Calculations on trigonal potassium indium bromide KInBr3 in P-3, trigonal with r²SCAN+rVV10 yield a mean atoms-in-molecules (AIM) charge on K of 0.86 e, a mean atoms-in-molecules (AIM) charge on In of 1.08 e and a mean atoms-in-molecules (AIM) charge on Br of -0.65 e.

With r2SCAN, we obtain for orthorhombic intermetallic Sr3Ag3Zn8 in Immm, orthorhombic a calculated E_gap of 0.00 eV.

With r²SCAN+rVV10, we obtain for orthorhombic intermetallic Y5Ga2Bi2 in Cmce, orthorhombic a saturation magnetisation μ_0M_s of 0.046 T and a P(E_F) of 79 %.

With r²SCAN+rVV10, we obtain for orthorhombic barium terbium silver telluride BaTbAgTe3 in Cmcm, orthorhombic an effective mass of holes in the a direction of 0.27 m_0, a hole effective mass along c of 0.60 m_0 and a b-axis hole effective mass of 0.74 m_0.

Calculations on Ag3B5O9 in P212121 with r2SCAN yield a VB1–VB2 splitting of 0.00 eV.

Calculations on monoclinic tantalum vanadium selenide TaVSe3 in C2/m, monoclinic with r²SCAN+rVV10 yield an ω_p of 0.62 eV, an RMS Fermi velocity of 1.36 ×10⁵ m/s, a bulk resistivity × electron mean free path of 193 ×10⁻¹⁶ Ω m², a minimum plasma frequency of 0.48 eV, a maximum Drude plasma frequency of 0.74 eV and a resistivity × MFP along the best axis of 158 ×10⁻¹⁶ Ω m².

With r²SCAN+rVV10, we obtain for cubic potassium palladium platinum bromide K2PdPtBr6 in Fm-3m, cubic an atomic volume of 27.7 Å³ per atom.

Calculations on monoclinic cesium sodium plutonium bromide Cs4NaPu3Br12 in C2/m, monoclinic with r²SCAN+U yield a total magnetic moment per atom of 0.85 μB per atom.